Simulation summary

We ran HSEsol+SOC on the (100) surface of tetragonal SrB2C2 (space group P4/mbm) (slab thickness = 13.5 Å) (remark: doubtful: it includes the strain energy of another functional's geometry) and found that its surface energy γ is 2.11 J/m². We ran DFT-LDA on a neutral Va_{Cd} center in rhombohedral Bi2CdK4 (space group R-3m) (simulation box of 28 atoms) and found that its total spin moment per cell is 0.009 μ_B and its maximum local spin moment is 0.003 μ_B. We ran vdW-DF2 on the (11-20) surface of hexagonal CuMgP (space group P6_3mc) (slab thickness = 3.9 Å) and found that its valence band maximum below the vacuum level is 4.54 eV. We ran SG4 on tetragonal Mo2W5Nb (space group I4/mmm) and found that its average DOS within approximately ±0.4 eV of the Fermi level is 0.454 states/eV per atom. When a neutral Sc vacancy in Ba2ScPbO6 (space group Fm-3m) (40-atom cell) is calculated with DFT (PBEsol) (remark: doubtful: the average over energy may be far from the value at the Fermi level itself, and can even change the other way), the average DOS within approximately ±0.4 eV of the Fermi level is 0.907 states/eV per atom. We ran r2SCAN meta-GGA on the (10-10) surface of rhombohedral Rh3IrMg4 (space group R-3m) (slab thickness = 6.3 Å) and found that its average DOS within approximately ±0.2 eV of the Fermi level is 0.727 states/eV per atom. When the (11-20) surface of trigonal ordered Ga0.25Al0.75As0.5Sb0.5 (space group P3m1) (slab thickness = 8.3 Å) is calculated with MS1, the valence band maximum below the vacuum level is 5.29 eV. When orthorhombic Al13Co4 (space group Pnnm) is calculated with SOGGA11, the average DOS within approximately ±0.4 eV of the Fermi level is 0.309 states/eV per atom. We ran r2SCAN+SOC on the (010) surface of RuB (space group Immm) (7.4 Å film) and found that its vacuum work function is 5.46 eV. We ran HSE12s+SOC on the (110) surface of tetragonal AlIr2W (space group P4/mmm) (slab thickness = 10.0 Å) and found that its vacuum work function is 4.80 eV. We ran HSE06+D3 on a 2D slab of trigonal MgI2 (space group P3m1) (4 ML) and found that its valence band maximum below the vacuum level is 7.06 eV. When the (100) surface of Pt7AlGe2 (space group I4/mmm) (4.0 Å film) is calculated with HSE06 hybrid DFT (remark: doubtful: it includes the strain energy of another functional's geometry), the surface energy γ is 1.73 J/m².